Computed values

With hybrid DFT (HSE06), we obtain for a zirconium–oxygen divacancy ($\mathrm{v_{Zr}}$–$\mathrm{v_{O}}$) in HfZrO$_4$ [Pc] (polar orthorhombic phase, Hf and Zr in alternate (001) planes, charge -1, spin 1/2, on the O site with 1 Hf and 2 Zr at a mean 2.11 Å, about C1 symmetry, nucleus: Hf with 7 O at 2.09 to 2.23 Å, 2.09 Å from the atom with the most spin) (remark: this charge is never the stable one; the isotropic part lacks core polarization) an isotropic hyperfine coupling constant of ¹⁷⁷Hf of -17.3 MHz and a dipolar ¹⁷⁷Hf hyperfine coupling constant T (A∥ = a$_{iso}$ + 2T) of -0.87 MHz. With r²SCAN on HSE06 geometries, we obtain for substitutional Si on the Hf site ($\mathrm{Si_{Hf}}$) in monoclinic HfO$_2$ (charge -1, spin 1/2, about C1 symmetry, nucleus: Hf with 7 O at 2.03 to 2.24 Å, 3.46 Å from the atom with the most spin) (remark: the isotropic part lacks core polarization) an isotropic hyperfine coupling constant of ¹⁷⁷Hf of 14.8 MHz and a dipolar ¹⁷⁷Hf hyperfine coupling constant T (A∥ = a$_{iso}$ + 2T) of 0.84 MHz. Calculations on a missing O atom ($\mathrm{v_{O}}$) in zircon-type HfSiO$_4$ (charge +1, spin 1/2, about Cs symmetry, nucleus: Hf with 8 O at 2.09 to 2.27 Å, 3.65 Å from the atom with the most spin) with r²SCAN on HSE06 geometries (remark: this charge is never the stable one; the isotropic part lacks core polarization) yield an isotropic hyperfine coupling constant of ¹⁷⁷Hf of 23.8 MHz and a dipolar ¹⁷⁷Hf hyperfine coupling constant T (A∥ = a$_{iso}$ + 2T) of 1.94 MHz.